compound & space group & theory & calculated Eg^dir [eV] & calculated Eg^SOC [eV] \\
\hline
BaCa2BiAs & P4mm, tetragonal & r2SCAN+rVV10 & 1.75 & 1.30 \\